Calculated properties

MgB4 (space group Pnma), lutetium substitutional on magnesium, substituted fraction x = 1/8; PET-OMAD-S (machine-learned potential); substitution energy: -1.00 eV
Zn6Ru (space group Fm-3m), indium substitutional on zinc, substituted fraction x = 1/24; r2SCAN+SOC (remark: doubtful: it includes the strain energy of another functional's geometry); substitution energy: 0.66 eV
AlZrSr2O6 (space group Fm-3m), tungsten substitutional on zirconium, substituted fraction x = 1/4; r²SCAN (remark: doubtful); substitution energy: -1.23 eV
GaIn4P3Sb2 (space group F222), bismuth substitutional on antimony, substituted fraction x = 1/6; mBEEF (remark: doubtful: it includes the strain energy of another functional's geometry); substitution energy: 0.44 eV
CoSe (space group R3m), bismuth substitutional on selenium, substituted fraction x = 1/15; GGA-PBEsol; substitution energy: 1.22 eV
In4Au5Ni (space group P-1), gallium substitutional on indium (next to 4 Au and 2 Ni), substituted fraction x = 1/12; PET-OMat-S (machine-learned potential) (remark: doubtful: it relaxed to a cell whose proportions differ from the given one's by over 8%); substitution energy: 0.05 eV
Ga7BAs4Sb4 (space group Amm2), indium substitutional on gallium (site 3 of 5), substituted fraction x = 1/14; SevenNet-0+D3(BJ) (machine-learned potential); substitution energy: 0.36 eV
B2 IrAl (space group Pm-3m), Li substituting for Ir, 1 in 16; BLYP (remark: doubtful: it includes the strain energy of another functional's geometry); substitution energy: 0.49 eV
NiPdCoMn (space group P42/mmc), gold substitutional on cobalt, substituted fraction x = 1/8; SevenNet-0 (machine-learned potential); substitution energy: -0.16 eV
Cd5SSeTe3 (space group P1), indium substitutional on cadmium (next to 1 S, 2 Se and 1 Te), substituted fraction x = 1/15; HSE (remark: doubtful: it includes the strain energy of another functional's geometry); substitution energy: 1.13 eV
Ga7Cu5Sc (space group Cm), zinc substitutional on gallium (next to 4 Cu, 9 Ga and 1 Sc), substituted fraction x = 1/14; r²SCAN; substitution energy: -0.09 eV
Cu3Ag5 (space group Pmm2), manganese substitutional on copper (site 2 of 2), substituted fraction x = 1/12; PET-OMat-S (machine-learned potential); substitution energy: 0.31 eV